Calculations on gas-phase ligand exchange between RhCl(PF₃)₂ and BH₃ to form RhH(PF₃)₂ and BH₂Cl with ωB97X-D3(BJ) yield a length of the first reactant's rhodium–chlorine bond undergoing reaction of 2.26 angstrom, a Mayer bond order of the reacting Rh-Cl bond in the first reactant of 0.86, a Hirshfeld partial charge on the Rh atom of the first reactant of 0.13 e, a B–H interatomic distance for the bond undergoing reaction in the second reactant of 1.20 angstrom, a B–H Mayer bond order in the second reactant (reacting bond) of 0.98 and a Hirshfeld charge on B in the second reactant of 0.18 e.